DFT results

- CO adsorbed on hydroxylated wurtzite ZnO(0001), with 5.6 bridging OH per nm², coverage 0.92 per nm², intact: r2SCAN+rVV10 (remark: the slab has an unscreened polarization field; a bond of the surface opens) adsorbate charge state from Bader charge analysis (net charge, electron gain negative) 0.03 e, change in vacuum level on adsorption 1.12 eV
- Mo_4 cluster on α-cristobalite SiO2(101) (4.9 Si-H/nm²): r2SCAN+rVV10 (remark: this method missed its lab check; reactions weren't searched for, so a lower one may exist) energy of the surface-bond-breaking configuration relative to the lowest-energy intact configuration -2.23 eV
- the aqueous cleavage of the Ge-O bond of GeF3-OSiH3 (a cluster model of SiGe's oxide) by HF with H3O⁺, 3 further explicit waters, etchant at 1 mol/L, its parts already together, associative path: ωB97M-V/C-PCM//B3LYP-D4 (remark: this method missed its lab check; no saddle was found, so a constrained structure stands in for it; in ωB97M-V/SMD it lies below a neighboring minimum, so is no barrier from that side) ΔG‡(TS1) vs. separated reactants (Ge–F formation + H transfer, 25 °C) 44.4 kJ/mol
- gaseous AlMe(NiPr2), name: (diisopropylamido)(methyl)aluminium: binary-encounter-Bethe (BEB) theory on Hartree-Fock orbitals with an ωB97M-V threshold (remark: not checked against measurements) peak total electron-impact ionisation cross-section 24.3 Å², electron energy at the peak of the ionisation cross section 72 eV
- the reaction SiClCH2CHCH2* → SiCH2CHCH2* + Cl* on Si-terminated IrSi(011) (axes b < a < c): rev-vdW-DF2 (remark: this method missed its lab check; the saddle has no imaginary mode on a rigid slab) forward activation barrier from the adsorbed reactant 0.42 eV
- polar orthorhombic (Pca21) Hf0.5Zr0.5O2, (001) film at -1% biaxial strain, one quasi-random Hf16Zr16O64 cell, uniform polarization reversal with the polar and spacer layers swapping roles: LDA (remark: not checked against measurements) ferroelectric switching barrier 58.4 meV per formula unit, ½ΔP on switching, c-axis component 59.4 μC/cm2
- amorphous InGaZnO4 quenched at 3 K/ps, Ga atom (bonded to 5 O; to 4 O without the defect; 3.33 Å from the defect) at an O vacancy holding one H (charge +1; as H on metal; the missing O was bonded to 2 In and 1 Zn; nearest metals Zn at 1.8 Å, In at 2.1 Å, In at 2.1 Å, Ga at 3.3 Å and Zn at 3.5 Å): r²SCAN (remark: not checked against measurements; a learned potential made the glass; without the cell's charged background, about 0.2 eV higher per unit of positive charge; with the core hole its sign may differ) initial-state chemical shift of the Ga 1s binding energy from its mean in the defect-free film 0.17 eV, initial-state chemical shift of the Ga 1s XPS binding energy from the same atom's defect-free value 0.17 eV
- a free-standing (100) film of 12 cation layers cut from rock salt (Fm-3m) AlN, bare: r2SCAN+rVV10 (remark: the same calculation in HSE06 missed its lab check; the k-mesh can miss a band edge) ionisation potential from the bulk valence band maximum averaged over the two faces 4.85 eV
- interstitial H in amorphous In-Ga-Zn oxide (In:Ga:Zn = 1:3:2), 168-atom sample no. 8: HISS + transition-state theory with r2SCAN prefactors (remark: a learned potential made the glass; the activation energy is too high, to judge by measurements) trap-limited defect diffusivity at 100 °C as log10(D in cm²/s), EF at the CBM, trapping in charge state -1 -26.2, trap-limited defect diffusivity at 200 °C as log10(D in cm²/s), EF at the CBM, trapping in charge state -1 -20.9, trap-limited defect diffusivity at 300 °C as log10(D in cm²/s), EF at the CBM, trapping in charge state -1 -17.4, trap-limited defect diffusivity at 400 °C as log10(D in cm²/s), EF at the CBM, trapping in charge state -1 -14.9
- P42/nmc HfO2 containing 6.25 cation% La, 6.25 cation% Sc and compensating vacancies on 3.12% of O sites, stress-free, one quasi-random Hf28La2Sc2O62 cell: HSE06 on r2SCAN+rVV10 geometries (remark: the same calculation in r2SCAN+rVV10 missed its lab check; the tetragonal cell is distorted, and is tetragonal only on average) energy above the polar orthorhombic phase (Pca2_1) -12.1 meV per formula unit
- Mo(CH2CHCH2)(CO)(ads) → Mo(CH2CHCH2)(ads) + CO(ads) on Mo(110): r2SCAN+rVV10//rev-vdW-DF2 (remark: the same calculation in rev-vdW-DF2 missed its lab check) forward activation barrier from the adsorbed reactant 1.06 eV
- the aqueous cleavage of the Ge-H bond of GeF3-H by HF2⁻, 3 further explicit waters, etchant at 1 mol/L, associative path: ωB97M-V/SMD//B3LYP-D4 (remark: this method missed its lab check; ωB97M-V's barriers for Ge and SiGe are far above those from measured etch rates) gas-phase electronic contribution to the activation free energy at 25 °C 77.8 kJ/mol, implicit solvation contribution to the free energy barrier at 25 °C -14.6 kJ/mol, ΔZPVE term in ΔG‡ (25 °C) -7.8 kJ/mol, thermal enthalpy term in the activation free energy at 25 °C -1.6 kJ/mol, -TΔS term in the Gibbs free energy barrier at 25 °C 3.3 kJ/mol